According to AM05, half-Heusler CuMgSb (-1.5% (001) biaxial strain) has a density of states within about 0.2 eV of the Fermi level of 0.137 states/eV per atom, an energy relative to the unstrained cell of 3.466 meV/atom and a mean in-plane stress, positive in tension of -1.820 GPa.
According to Stillinger-Weber (force field), trigonal Zn2STe in P3m1 (under 1.5 GPa pressure) has a volume of 23.9 Å³ per atom.